Q: What does HSE06+D3(BJ) give for PF<sub>3</sub> (Ama2, orthorhombic) (at a pressure of 2 GPa) (remark: without LO-TO splitting)?
A: The top optical phonon is 870 cm⁻¹.

Task: estimate the SG4 result for Sc<sub>2</sub>PtPd (Fm-3m, cubic) (remark: without LO-TO splitting).
Answer: top optical phonon 254 cm⁻¹